Crystal, Symmetry, Functional, Result
YNiHfN3, Fddd, DFT (r2SCAN), heat of formation -1.35 eV per atom
orthorhombic Ba₂GaSe₃, Immm, DFT (r2SCAN), mass density 5.00 g/cm^3; energy above the convex hull of competing phases 193 meV atom⁻¹; cohesion energy 4.05 eV per atom; D(E_F) 0.21 per eV per atom